DFT results

LDA run on C18Cl12 (C2/c) finished: hole conductivity effective mass (directional harmonic mean) = 5.200 m₀
mBJ run on PbCd4Se5 (Imm2) finished: hole conductivity effective mass (directional harmonic mean) = 2.131 m₀
PBEsol run on Al3In2P2Sb3 (Cm) finished: hole conductivity effective mass (directional harmonic mean) = 0.149 m₀
PBEsol run on Cd6TiO8 (Fm-3m), at 6 GPa (remark: doubtful: the gap is so narrow that the bands may be inverted) finished: hole conductivity effective mass (directional harmonic mean) = 0.813 m₀
r²SCAN run on Au2Al2GeO6 (C2/m) (remark: doubtful) finished: hole conductivity effective mass (directional harmonic mean) = 1.724 m₀
r²SCAN run on Sc2VAsO8 (I-4), +1% uniaxial strain along [001] (remark: doubtful) finished: hole conductivity effective mass (directional harmonic mean) = 2.549 m₀
LDA run on Hf2Sn3S4Se6 (P3m1) finished: hole conductivity effective mass (directional harmonic mean) = 0.263 m₀
PBEsol run on SrVAsO6 (P312) (remark: doubtful) finished: hole conductivity effective mass (directional harmonic mean) = 5.633 m₀
r²SCAN run on TlGaF6 (R-3), +1.5% biaxial strain in the (0001) plane (remark: doubtful) finished: hole conductivity effective mass (directional harmonic mean) = 2.842 m₀
PBEsol run on Al2Ge2O7 (C2/c) (remark: doubtful) finished: hole conductivity effective mass (directional harmonic mean) = 4.570 m₀
r2SCAN+D3(BJ) run on C6H5NSe3 (P21/m), at 1 GPa (remark: doubtful) finished: hole conductivity effective mass (directional harmonic mean) = 1.823 m₀
r²SCAN run on NiAs-type MgTe (P63/mmc), +4.5% biaxial strain in the (0001) plane, other dimensions held finished: hole conductivity effective mass (directional harmonic mean) = 0.309 m₀, energy difference ΔE with respect to the unstrained lattice = 37.10 meV per atom, mean biaxial stress (tension positive) = 4.574 GPa